Calculated properties

formula; system; method; length of the shortest C–O bond at the defect center [angstrom]; net spin magnetic moment [Bohr magnetons]
m-HfO2; complex formed by a carbon dopant on an oxygen site and an yttrium dopant on a hafnium site, net charge +2, oxygen site of coordination number 3, defect symmetry C1; r2SCAN; 1.372; 1